| crystal | case | theory | remark | Cr 2p3/2 BE (vs. E_vac of the adsorbate-free surface, one-point calibration to experiment) [eV] |
|---|---|---|---|---|
| α-cristobalite SiO₂(101) surface with 4.9 single silanol groups per nm² | Cr atom (in C5CrO5; bonded to 5 C, and to O of the surface) of the adsorbed product of the step Cr(CO)6 → Cr(CO)5* + CO, coverage 0.61 per nm² | HSE06 ΔSCF on r2SCAN+rVV10 geometries | its lab check passed, but had no case like this; its calibration, in a metal, may not carry over; the product may have lower forms; less sure for a transition metal in a compound | 580.51 |